Calculated properties

Crystal  Symmetry  Functional  Result
MoNiIr  P21/m, #11  r2SCAN  molybdenum 4d density of states at the Fermi energy per eV per molybdenum atom 0.66; nickel 3d density of states at the Fermi energy per eV per nickel atom 0.66; iridium 5d density of states at the Fermi energy per eV per iridium atom 0.69
Nb14IrPt  Cmmm, #65  r2SCAN  niobium 4d density of states at the Fermi energy per eV per niobium atom 0.76; iridium 5d density of states at the Fermi energy per eV per iridium atom 0.37; platinum 5d density of states at the Fermi energy per eV per platinum atom 0.29